DFT results

Formula & Case & Theory & Closest carbon–fluorine distance, charge state +2 [Å] & Closest carbon–fluorine distance, charge state +1 [Å] & Closest carbon–fluorine distance, charge state 0 [Å] & Closest carbon–fluorine distance, charge state -1 [Å] & Closest carbon–calcium distance, charge state -2 [Å] & Closest carbon–calcium distance, charge state -3 [Å] \\
\hline
fluorite calcium fluoride & C interstitial (C$_{i}$) & r2SCAN & 1.45 & 1.48 & 1.41 & 1.53 & 2.26 & 2.14 \\